compound; case; theory; Wiberg bond order from Mo to the ligand's phenolic O; lowest Wiberg bond index (WBI) among the molybdenum–oxo bonds; max WBI(Mo–O_oxo); Wiberg index W_Mo–OH
aqueous [MoO3(C6H5O)(OH)]²⁻; "trigonal bipyramidal, singlet, ligand bound by 1 phenolic O; ligand, in any protonation state: phenolate"; ωB97M-V/SMD//B3LYP-D4 with no outer waters; 0.39; 1.41; 1.43; 0.55